Q: What does DFT (r2SCAN) give for Ni4Au (I4/m)?
A: The magnitude of ms(Ni) with SOC is 0.77 Bohr magnetons and the total spin moment M_spin with spin–orbit coupling (SOC) is 2.87 μB per formula unit.

Q: What does r2SCAN+U+rVV10 give for Rb3LiMn2Cl8 (P-3m1)?
A: The mean Bader charge on rubidium atoms is 0.88 e, the mean Bader charge on lithium atoms is 0.92 e, the mean Bader charge on manganese atoms is 1.40 e and the mean Bader charge on chlorine atoms is -0.79 e.